DFT results

At the r2SCAN+rVV10 level, LaPdBi2 (space group I4/mmm) shows an optical absorption per unit volume of a small spherical particle in water between 400 and 700 nm of 18 μm²/μm³ and an optical absorption per unit volume of a small spherical particle in water between 700 and 1350 nm of 6.4 μm²/μm³.
At the r2SCAN+rVV10 level, tetragonal AgHg₂AlSe₄ (space group I4̄2m) shows a m_e* of 0.07 m_e.
According to r2SCAN+U, orthorhombic FeGaO₃ has an elastic tensor component C11 of 317 GPa, an elastic tensor component C12 of 150 GPa, an elastic tensor component C13 of 134 GPa, an elastic tensor component C22 of 288 GPa, an elastic tensor component C23 of 141 GPa and an elastic tensor component C33 of 281 GPa.
According to r2SCAN+U shifted to the HSE06 gap, monoclinic ZnNiCr₄O₈ (space group Cm) has a refractive index in the long-wavelength limit of 2.10, an electronic contribution to the dielectric constant of 4.40, an index of refraction at 589 nm of 2.15, a static electronic birefringence of 0.011, a birefringence Δn at 589 nm of 0.014 and an Abbe no. of 28.
According to r²SCAN, orthorhombic LaY₂Al (space group Immm) has a Bader partial charge averaged over La sites of 0.47 e, a Bader partial charge averaged over Y sites of 0.74 e and a Bader partial charge averaged over Al sites of -1.95 e.
According to r²SCAN, AuScOSe (space group P2221) has a non-SOC r2SCAN band gap of 1.58 eV.
According to r²SCAN, orthorhombic TiPd₄Pt (space group Cmmm) has an atomic volume of 14.9 Å3/atom.
According to r2SCAN+rVV10, C13H18N2O7 (space group P1) has a n(C 2p) per atom summed over filled states of 2.6, an occupied C 2p band center relative to the valence band maximum of -5.21 eV, a n(H 1s) per atom summed over filled states of 0.7, an occupied H 1s band center relative to the valence band maximum of -5.25 eV, a n(O 2p) per atom summed over filled states of 4.6 and an occupied O 2p band center relative to the valence band maximum of -3.24 eV.
At the r²SCAN level, tetragonal RuAu₂Zn₅ (space group I4/mmm) shows an average imaginary part of the interband relative permittivity (800–2500 nm) of 23.
According to r²SCAN, Na2Tl2PtO6 (space group C2/m) has a m_h* (∥ b) of 1.5 m_e, a m* of holes at 2° from the a-axis of 2.5 m_e and a hole effective mass at 2° from the normal to the ab plane of 12 m_e.
At the r²SCAN level, orthorhombic Pd₅Si (space group Cmcm) shows an unscreened free-carrier plasma energy ħω_p of 4.39 eV, a lowest bare plasma energy over all polarisations of 4.12 eV, a −ε_1/ε_2 at 633 nm of 0.49, a solar energy absorption of an opaque layer of 34 %, a daylight transmission at 10 nm thickness of 26 % and a hyperbolic spectral bandwidth Δ(ħω) of 0.00 eV.
At the r²SCAN level, cubic Ti₆Ir₇Ga₁₆ (space group Fm3̄m) shows an interband imaginary permittivity ε″ at 0.5 eV of 61, an interband imaginary permittivity ε″ at 0.75 eV of 39, an interband imaginary permittivity ε″ at 1 eV of 26, an interband imaginary permittivity ε″ at 1.25 eV of 21, an interband imaginary permittivity ε″ at 1.5 eV of 26 and an interband imaginary permittivity ε″ at 2 eV of 27.
At the r²SCAN level, TaV3Ga2 (space group C2/m) shows an interband imaginary permittivity ε″ at 3 eV of 20 and an interband imaginary permittivity ε″ at 5 eV of 11.
At the r²SCAN level, VNi6Rh2 (space group C2/m) shows a minimum Ni–Ni interatomic distance of 2.47 Å and a V–Rh nearest-neighbor distance of 2.50 Å.
At the r2SCAN+rVV10 shifted to the HSE06 gap level, orthorhombic CsAuTe (space group Pmma) shows a computed absorption onset relative to the band gap of 0.51 eV, a threshold energy for direct absorption of 10 per micrometer of 2.67 eV, an absorption coefficient at 589 nm from direct transitions of 0.076 per μm and a photovoltaic efficiency limit of a 0.5 μm film from direct optical transitions of 13.1 %.
According to r2SCAN+rVV10, monoclinic C₁₆H₁₅N₃O₂ (space group Cc) has a m_e* of 2.20 m_e.